Calculated properties

* orthorhombic VIr [Cmmm]: r²SCAN interband ε2 (3 eV) 34, interband ε2 (5 eV) 12
* tetragonal Mg2Rh5ZnSi2 [P4/mbm]: r²SCAN interband ε2 (3 eV) 9.8, interband ε2 (5 eV) 6.6
* Ti2Ni3Zn2 [R-3m]: r²SCAN interband ε2 (3 eV) 19, interband ε2 (5 eV) 9.6
* Heusler GdPd2In: r²SCAN interband ε2 (0.5 eV) 88, interband ε2 (0.75 eV) 52, interband ε2 (1 eV) 23, interband ε2 (1.25 eV) 10, interband ε2 (1.5 eV) 5.6, interband ε2 (2 eV) 4.3
* hexagonal Y2Co3Al [P6_3/mmc]: r²SCAN interband ε2 (3 eV) 13, interband ε2 (5 eV) 6.1
* BaSr2Ga4 [Immm]: r²SCAN interband ε2 (0.5 eV) 25, interband ε2 (0.75 eV) 20, interband ε2 (1 eV) 18, interband ε2 (1.25 eV) 18, interband ε2 (1.5 eV) 18, interband ε2 (2 eV) 13
* CaAgAu4In2 [R-3m]: r²SCAN interband ε2 (0.5 eV) 77, interband ε2 (0.75 eV) 52, interband ε2 (1 eV) 47, interband ε2 (1.25 eV) 33, interband ε2 (1.5 eV) 20, interband ε2 (2 eV) 10
* orthorhombic PdPtB [Fdd2]: r²SCAN interband ε2 (0.5 eV) 71, interband ε2 (0.75 eV) 42, interband ε2 (1 eV) 31, interband ε2 (1.25 eV) 23, interband ε2 (1.5 eV) 23, interband ε2 (2 eV) 17
* tetragonal SrGa3Ge [I4mm]: r²SCAN interband ε2 (3 eV) 20, interband ε2 (5 eV) 6.2
* Pd5PtCu6 [Cmmm]: r²SCAN interband ε2 (3 eV) 9.8, interband ε2 (5 eV) 5.5
* orthorhombic Ta5Rh [Cmmm]: r²SCAN interband ε2 (3 eV) 16, interband ε2 (5 eV) 13
* monoclinic Y3Au2In4 [C2/m]: r²SCAN interband ε2 (0.5 eV) 43, interband ε2 (0.75 eV) 27, interband ε2 (1 eV) 30, interband ε2 (1.25 eV) 34, interband ε2 (1.5 eV) 25, interband ε2 (2 eV) 19
* cubic ScCo4Sn [F-43m]: r²SCAN interband ε2 (3 eV) 15, interband ε2 (5 eV) 8.6
* tetragonal Ni6GaAl [P4/mmm]: r²SCAN interband ε2 (0.5 eV) 32, interband ε2 (0.75 eV) 52, interband ε2 (1 eV) 62, interband ε2 (1.25 eV) 52, interband ε2 (1.5 eV) 43, interband ε2 (2 eV) 24
* monoclinic HfNiZn11 [C2/m]: r²SCAN interband ε2 (3 eV) 23, interband ε2 (5 eV) 7.4
* orthorhombic LaIrAl [Pbcm]: r²SCAN interband ε2 (3 eV) 15, interband ε2 (5 eV) 8.4
* hexagonal close-packed Rh: r²SCAN interband ε2 (0.5 eV) 149, interband ε2 (0.75 eV) 94, interband ε2 (1 eV) 70, interband ε2 (1.25 eV) 52, interband ε2 (1.5 eV) 49, interband ε2 (2 eV) 36
* Ba2RhBiN [P4/mmm]: r2SCAN+rVV10 interband ε2 (0.5 eV) 25, interband ε2 (0.75 eV) 15, interband ε2 (1 eV) 14, interband ε2 (1.25 eV) 7.5, interband ε2 (1.5 eV) 6.0, interband ε2 (2 eV) 5.0
* monoclinic Sc4Ni3 [C2/m]: r²SCAN interband ε2 (3 eV) 13, interband ε2 (5 eV) 6.4
* Ba2ZnGa4Ge3 [P-4m2]: r²SCAN interband ε2 (0.5 eV) 35, interband ε2 (0.75 eV) 27, interband ε2 (1 eV) 34, interband ε2 (1.25 eV) 29, interband ε2 (1.5 eV) 30, interband ε2 (2 eV) 24
* cubic Lu2RuRh [Fm-3m]: r²SCAN interband ε2 (3 eV) 7.5, interband ε2 (5 eV) 15
* tetragonal Ba2Mg3InGe4 [P-4m2]: r²SCAN interband ε2 (3 eV) 18, interband ε2 (5 eV) 6.0
* TiTaInC [P-6m2]: r²SCAN interband ε2 (3 eV) 16, interband ε2 (5 eV) 14
* monoclinic PdIn [C2/m]: r²SCAN interband ε2 (3 eV) 8.7, interband ε2 (5 eV) 6.6